Simulation summary

Q: What does r2SCAN on HSE06 geometries give for tantalum incorporated on the hafnium sublattice (Ta_Hf) in o-HfO2 in Pca2_1, orthorhombic (charge -2, spin 1/2, about C1 symmetry, nucleus: Hf with 7 O at 2.07 to 2.21 Å, 3.51 Å from the atom with the most spin) (remark: this charge is never the stable one; the electron may be partly the host's own)?
A: The spin-up minus spin-down electron count in the atom's Voronoi cell is 0.005 electrons.